formula & case & theory & remark & shortest bond length Si-Co [Å] & longest bond length Si-Co [Å] & shortest bond length Si-Si [Å] & longest bond length Si-Si [Å] & bond length Si-In (to the adsorbate) [Å] \\
\hline
Si-terminated bare CoSi$_{2}$(111) surface (outermost trilayer Si-Co-Si) & surface Si atom (bonded to 3 Co and 2 Si, and to In of the adsorbate; level with the adsorbate-free surface's top heavy atom; one of 2 alike) beside reacted InMe3 (split into CH3In (on Co and Si), CH3 (on Co and Si) and CH3 (on Si)), coverage 0.91 per nm² & r2SCAN+rVV10 & other products may be lower & 2.20 & 2.27 & 2.52 & 2.55 & 2.71 \\